Calculated properties

- C8H9N3O2Se2 (P-1), on the lattice of C8H9N3O2S2: DD-RSH-CAM calculated E_g 4.59 eV
- PbBa4O5 (I4/m): B3LYP+SOC calculated E_g 3.30 eV
- AlPtLaO6 (P312), -1% biaxial strain in the (10-10) plane: BLYP calculated E_g 0.00 eV
- Na2La2SbCl5 (I4/mmm), at 0.5 GPa: evGW@r2SCAN calculated E_g 0.35 eV